First-principles data

C14H10N8S2 (P-1, No. 2) was studied in r2SCAN+rVV10, where its average volume of carbon atoms by Bader partitioning equals 10.3 Å^3, its average volume of hydrogen atoms by Bader partitioning equals 6.4 Å^3, its average volume of nitrogen atoms by Bader partitioning equals 13.0 Å^3 and its average volume of sulfur atoms by Bader partitioning equals 24.0 Å^3.
Within r2SCAN+rVV10, CsPuSnTe3 (P21/m) is found to have an average volume of cesium atoms by Bader partitioning of 39.9 Å^3, an average volume of plutonium atoms by Bader partitioning of 23.2 Å^3, an average volume of tin atoms by Bader partitioning of 28.0 Å^3 and an average volume of tellurium atoms by Bader partitioning of 48.8 Å^3.
Within r2SCAN, LaMg3Rh4 (P4/mmm) is found to have an average volume of lanthanum atoms by Bader partitioning of 18.4 Å^3, an average volume of magnesium atoms by Bader partitioning of 5.5 Å^3 and an average volume of rhodium atoms by Bader partitioning of 24.6 Å^3.
Within r2SCAN, NiRh8 (I4/mmm) is found to have an average volume of nickel atoms by Bader partitioning of 10.5 Å^3 and an average volume of rhodium atoms by Bader partitioning of 13.8 Å^3.
Within r2SCAN+rVV10, BaSrZnSe3 (Pnma, No. 62) is found to have an average volume of barium atoms by Bader partitioning of 26.6 Å^3, an average volume of strontium atoms by Bader partitioning of 19.8 Å^3, an average volume of zinc atoms by Bader partitioning of 14.4 Å^3 and an average volume of selenium atoms by Bader partitioning of 35.9 Å^3.
Y2ScIr2 (C2/m) was studied in r2SCAN, where its average volume of yttrium atoms by Bader partitioning equals 16.3 Å^3, its average volume of scandium atoms by Bader partitioning equals 11.4 Å^3 and its average volume of iridium atoms by Bader partitioning equals 32.7 Å^3.
Within r2SCAN, Au2Zn2Al (Pmmn, No. 59) is found to have an average volume of gold atoms by Bader partitioning of 25.2 Å^3, an average volume of zinc atoms by Bader partitioning of 14.0 Å^3 and an average volume of aluminum atoms by Bader partitioning of 8.0 Å^3.
Within r2SCAN, LaAuO2 (Immm, No. 71) is found to have an average volume of lanthanum atoms by Bader partitioning of 19.4 Å^3, an average volume of gold atoms by Bader partitioning of 27.0 Å^3 and an average volume of oxygen atoms by Bader partitioning of 14.2 Å^3.
NiGaAl4 (I41/amd, No. 141) was studied in r2SCAN, where its average volume of nickel atoms by Bader partitioning equals 30.9 Å^3, its average volume of gallium atoms by Bader partitioning equals 30.6 Å^3 and its average volume of aluminum atoms by Bader partitioning equals 9.2 Å^3.
Within r2SCAN, Cu3Sb (copper(I) antimonide) (P63/mmc, No. 194) is found to have an average volume of copper atoms by Bader partitioning of 12.3 Å^3 and an average volume of antimony atoms by Bader partitioning of 21.3 Å^3.
RaCo2N2 (I4/mcm) was studied in r2SCAN, where its average volume of radium atoms by Bader partitioning equals 29.9 Å^3, its average volume of cobalt atoms by Bader partitioning equals 14.4 Å^3 and its average volume of nitrogen atoms by Bader partitioning equals 13.9 Å^3.
K3Hg(NO2)4(NO3) (Pnma, No. 62) was studied in r2SCAN, where its average volume of potassium atoms by Bader partitioning equals 19.8 Å^3, its average volume of mercury atoms by Bader partitioning equals 20.2 Å^3, its average volume of nitrogen atoms by Bader partitioning equals 9.9 Å^3 and its average volume of oxygen atoms by Bader partitioning equals 15.3 Å^3.
TeAt (C2/m, No. 12) was studied in r2SCAN+rVV10, where its average volume of tellurium atoms by Bader partitioning equals 34.1 Å^3 and its average volume of astatine atoms by Bader partitioning equals 46.9 Å^3.
Within r2SCAN+U+rVV10, K3VCl6 (P21/c, No. 14) is found to have an average volume of potassium atoms by Bader partitioning of 21.0 Å^3, an average volume of vanadium atoms by Bader partitioning of 9.3 Å^3 and an average volume of chlorine atoms by Bader partitioning of 33.4 Å^3.
Sr4BiSe2 (Cmcm) was studied in r2SCAN+rVV10, where its average volume of strontium atoms by Bader partitioning equals 22.6 Å^3, its average volume of bismuth atoms by Bader partitioning equals 63.7 Å^3 and its average volume of selenium atoms by Bader partitioning equals 42.8 Å^3.
Within r2SCAN+U, K3WF8 (Cmc21, No. 36) is found to have an average volume of potassium atoms by Bader partitioning of 18.7 Å^3, an average volume of tungsten atoms by Bader partitioning of 9.3 Å^3 and an average volume of fluorine atoms by Bader partitioning of 14.7 Å^3.
Y3Cu3Zn (C2/m, No. 12) was studied in r2SCAN, where its average volume of yttrium atoms by Bader partitioning equals 17.7 Å^3, its average volume of copper atoms by Bader partitioning equals 23.7 Å^3 and its average volume of zinc atoms by Bader partitioning equals 19.2 Å^3.
Within r2SCAN+rVV10, BaZrSe3 (barium zirconium selenide) (Pnma, No. 62) is found to have an average volume of barium atoms by Bader partitioning of 27.1 Å^3, an average volume of zirconium atoms by Bader partitioning of 13.4 Å^3 and an average volume of selenium atoms by Bader partitioning of 33.4 Å^3.
Within r2SCAN, ErAuSn (P63mc, No. 186) is found to have an average volume of erbium atoms by Bader partitioning of 16.7 Å^3, an average volume of gold atoms by Bader partitioning of 27.2 Å^3 and an average volume of tin atoms by Bader partitioning of 25.1 Å^3.
Sc4Pt3Cu (Pm) was studied in r2SCAN, where its average volume of scandium atoms by Bader partitioning equals 11.0 Å^3, its average volume of platinum atoms by Bader partitioning equals 27.6 Å^3 and its average volume of copper atoms by Bader partitioning equals 20.2 Å^3.
Within r2SCAN, NaCu2NbS4 (Ama2) is found to have an average volume of sodium atoms by Bader partitioning of 11.0 Å^3, an average volume of copper atoms by Bader partitioning of 13.8 Å^3, an average volume of niobium atoms by Bader partitioning of 14.0 Å^3 and an average volume of sulfur atoms by Bader partitioning of 32.7 Å^3.
TbPtSn (Pnma, No. 62) was studied in r2SCAN, where its average volume of terbium atoms by Bader partitioning equals 17.2 Å^3, its average volume of platinum atoms by Bader partitioning equals 27.0 Å^3 and its average volume of tin atoms by Bader partitioning equals 21.5 Å^3.
Sr8Pd2Ga (Cm, No. 8) was studied in r2SCAN, where its average volume of strontium atoms by Bader partitioning equals 31.9 Å^3, its average volume of palladium atoms by Bader partitioning equals 59.9 Å^3 and its average volume of gallium atoms by Bader partitioning equals 63.2 Å^3.
Cu8Ge2As (Immm, No. 71) was studied in r2SCAN, where its average volume of copper atoms by Bader partitioning equals 12.1 Å^3, its average volume of germanium atoms by Bader partitioning equals 15.4 Å^3 and its average volume of arsenic atoms by Bader partitioning equals 17.3 Å^3.